Simulation summary

revPBE run on TaSi₂ (tantalum disilicide), (0001) thin film, about 9 Å thick, with Sn for the outermost Si finished: work function = 3.68 eV
LDA run on Sn₂AsI (R3̄m, #166), (112̄0) surface plane, 8.5 Å film finished: work function = 4.49 eV
LDA run on PdPtTe₂ (R3m, #160), (112̄0) surface plane, 8.0 Å film finished: work function = 5.09 eV
GGA-PBE run on CoPdNi (I4mm, #107), (100) surface plane, 6.6 Å film finished: work function = 4.45 eV